* α-cristobalite SiO2(101) surface with 4.9 single silanol groups per nm², Cl atom (in Cl3HHfInO2; bonded to Hf; one of 2 alike) of the adsorbed product of the step In-O-H* + HfCl4 → In-O-HfCl3* + HCl (earlier: InMe3 binds at O-H and loses Me as CH4, then H2O replaces the grafted group's Me with OH, releasing CH4 (twice)), adsorption density 0.61 nm⁻²: PBEsol ΔSCF on r²SCAN+rVV10 geometries (remark: not checked against measurements; the product may have lower forms) Cl 2p3/2 binding energy shift relative to Cl bonded to Hf in gas-phase HfCl4 -1.81 eV
* Ru(0001), with a quarter layer of O in hcp hollows (2×2), Cl atom (bonded to Si) of intact adsorbed SiMe2Cl2, coverage 0.99 per nm²: PBEsol ΔSCF on r²SCAN+rVV10 geometries (remark: not checked against measurements; at best metastable, as a reacted form is lower; the hole is probably overscreened in this small cell; a charge-transfer final state, so the main line may lie higher) core-level Cl 2p3/2 binding-energy shift (relative to Cl bonded to Si in gaseous SiMe2Cl2, after adding the adsorbate-free surface's work function) -0.45 eV